First-principles data

With r2SCAN, we obtain for tetragonal BeHgTe2 [I-42d, tetragonal] a volume of 28.2 Å³ per atom. Calculations on tetragonal AuAg<sub>2</sub>Sb [I4/mmm] with r2SCAN yield a root-mean-square Fermi velocity of 10.85 10⁵ m/s, a plasma frequency along a of 7.39 eV, a plasma frequency along b of 7.39 eV and a plasma frequency along c of 6.70 eV. With r2SCAN, we obtain for pirquitasite (SnZnAg<sub>2</sub>S<sub>4</sub>) [I-4] a calculated band gap of 0.96 eV. With r2SCAN, we obtain for tetragonal GaCdHg<sub>2</sub>Mg<sub>4</sub>(211) [I4/mcm] a work function of 3.91 eV. With B3LYP, we obtain for monoclinic GeO<sub>2</sub> [C2/m] a net moment of 0.00 μB per atom. With AMSET (on r2SCAN's bands), we obtain for chalcopyrite CuBSe<sub>2</sub> (wavelength: 412, thickness: 2000, diameter: 80, bias: 5, gap: HSE06, bands: semilocal) a mobility of electrons in the photodiode of 486.0 cm²/(V s) and a mobility of holes in the photodiode of 386.1 cm²/(V s). With r2SCAN+U, we obtain for the (110) surface of NiV2O6 [C2/c] an ionization potential of 8.63 eV. With r2SCAN, we obtain for hexagonal ordered W<sub>0.5</sub>Mo<sub>1.5</sub>N<sub>3</sub>(10-12) [P6<sub>3</sub>/mcm] a work function of 4.66 eV. Calculations on orthorhombic Mo<sub>3</sub>Ta(110) [Imma] with r2SCAN yield a surface energy of 3.21 J/m². Calculations on VOF [Pnma] (temperature: 300) with Boltzmann equation in the hybrid HSE06 (remark: without scattering by spins) yield a mean lattice thermal conductivity at 300 K by the Boltzmann equation in HSE06 of 20.35 W/(m K), a lattice thermal conductivity in HSE06 at 300 K in the worst direction of 13.25 W/(m K) and a ratio of the lattice thermal conductivity in HSE06 at 300 K in the best direction to that in the worst of 2.5. Calculations on KAlSn5 [P1] with r2SCAN+rVV10 yield an energy of formation of -0.12 eV per atom. With AMSET without the carriers' screening of phonons (r2SCAN's bands fitted to HSE06's, with spin-orbit coupling), we obtain for rhombohedral GeSb<sub>2</sub>Te [R3m] (temperature: 600, bands: hse06, carriers: electrons, doping: 19) a share of polar phonons in the pure crystal's scattering of electrons at 600 K of 55 %, a rate at which polar phonons scatter electrons in the pure crystal at 600 K of 16.0 per ps, a conductivity with 10¹⁹ electrons per cm³ at 600 K by AMSET of 849 S/cm and a Seebeck coefficient with 10¹⁹ electrons per cm³ at 600 K by AMSET of -156 μV/K. With r2SCAN+D4, we obtain for LiBiI4 [P2/m] a density of 5.23 g/cm³ and an energy above competing phases of 13 meV/atom. Calculations on rhombohedral S<sub>6</sub>As<sub>4</sub>O<sub>6</sub> [R-3m] with HSE06+D3 yield an energy of formation of -0.71 eV per atom. Calculations on rhombohedral YBO<sub>3</sub> [R32] with r2SCAN+rVV10 yield a density of 4.14 g/cm³, an energy above competing phases of 70 meV/atom and a cohesive energy of 7.20 eV/atom. With r2SCAN+rVV10, we obtain for trigonal ScCuTe<sub>2</sub> [P3m1] a density of 5.91 g/cm³, an energy above competing phases of 36 meV/atom and a cohesive energy of 4.23 eV/atom. With r2SCAN+U, we obtain for rhombohedral V<sub>3</sub>TaO<sub>6</sub> [R3] a density of 6.59 g/cm³ and an energy above competing phases of -15 meV/atom. With r2SCAN+rVV10, we obtain for rhombohedral C<sub>2</sub>F<sub>6</sub> [R-3] a bulk modulus of 12 GPa. With HSE06, we obtain for Ag2AuGe2Si3P6 [I-42m] a calculated least direct gap of 0.91 eV. With r2SCAN+rVV10, we obtain for rhombohedral PtBa<sub>4</sub> [R-3m] an energy of formation of -0.39 eV per atom. Calculations on Mn3NbO8 [P1] (start: r²SCAN) with spin-polarised G₀W₀@r2SCAN yield a margin from the conduction edge up to the lowest empty d level by G0W0 from r2SCAN of 0.00 eV. With r2SCAN, we obtain for orthorhombic GaIrSi [Aea2] a volume of 15.0 Å³ per atom. With r2SCAN+rVV10, we obtain for tetragonal ordered InI<sub>0.5</sub>Cl<sub>0.5</sub> [I-4m2] a volume of 32.4 Å³ per atom. Calculations on a (012)-oriented surface of orthorhombic AlCsGeSn4 [Fdd2, orthorhombic] with r2SCAN yield a surface energy of 0.47 J/m².